Simulation summary

r2SCAN+rVV10//rev-vdW-DF2 run on atomic I coadsorbed with 2.0 preadsorbed CH2CHCHCH2 per nm² on Ru(0001), 1.02 nm² cell (remark: the same calculation in rev-vdW-DF2 missed its lab check on clean surfaces) finished: binding energy to the surface (negative if bound) = -3.87 eV, adsorption energy penalty vs. the clean surface (positive = weaker binding) = 0.03 eV
HSE06-D3//r2SCAN+rVV10 run on ClF3 adsorbed on OH/H2O-terminated GaN(0001), 3 OH and 1 H2O per 4 top Ga atoms, coverage 0.95 per nm², intact (remark: not checked against measurements; the slab has an unscreened polarization field; the surface is metastable, as it has a lower form; at best metastable, as a reacted form is lower in r2SCAN+rVV10) finished: ΔE_ads (negative means binding) = -0.71 eV
RPBE//rev-vdW-DF2 run on HCHO on O-precovered Mo(110) (10.7 O/nm²), 1.12 nm² cell (remark: the same calculation in rev-vdW-DF2 missed its lab check on clean surfaces; the layer has a lower arrangement that the search missed) finished: binding energy to the surface (negative if bound) = -1.12 eV
optB88-vdW//rev-vdW-DF2 run on adsorbed Cl atom on the Si-terminated Mo3Si(110) surface precovered with 3.7 N(CH3)2/nm², 1.35 nm² cell (remark: the same calculation in rev-vdW-DF2 missed its lab check on clean surfaces; the layer rearranges into a higher form than its reference, and a lower one may exist; the search may have missed a lower arrangement of the layer) finished: binding energy to the surface (negative if bound) = -3.42 eV, adsorption energy penalty vs. the clean surface (positive = weaker binding) = -0.10 eV